Simulation summary

BiInS3 (No. 40)
functional: r2SCAN+rVV10
remark: without LO-TO splitting
highest optical phonon frequency at Γ: 298 cm^-1

Ca3MgTe4 (No. 65)
functional: r2SCAN+rVV10
remark: without LO-TO splitting
highest optical phonon frequency at Γ: 238 cm^-1

CsMnSb (No. 129)
functional: r2SCAN+rVV10
remark: without LO-TO splitting
highest optical phonon frequency at Γ: 190 cm^-1

Ba3BAsS7 (No. 62)
functional: r2SCAN+rVV10
remark: without LO-TO splitting
highest optical phonon frequency at Γ: 864 cm^-1

A15 V3Ir
functional: r²SCAN
remark: without LO-TO splitting
highest optical phonon frequency at Γ: 343 cm^-1

SrV4O9 (No. 85)
functional: PBEsol+U
remark: without LO-TO splitting
highest optical phonon frequency at Γ: 1020 cm^-1

AgScP2O7 (No. 5)
functional: r²SCAN
remark: without LO-TO splitting
highest optical phonon frequency at Γ: 1106 cm^-1

Ta3S4 (No. 176)
functional: r²SCAN
remark: without LO-TO splitting
highest optical phonon frequency at Γ: 393 cm^-1